{"compound": "monoclinic hafnia", "system": "Al_Hf–Al_Hf complex, total magnetic moment 2 μB for q = +2 and 1 μB for q = +1", "method": "DD-r²SCAN", "remark": "the same atoms are lower as another defect; from an extrapolated curve; such values missed their lab check", "Franck–Condon energy E_FC in final charge state +2, from the ground-state geometry of initial charge state +1 [eV]": 1.36, "Huang–Rhys factor on the q = +2 potential energy surface, starting from the q = +1 structure": 37}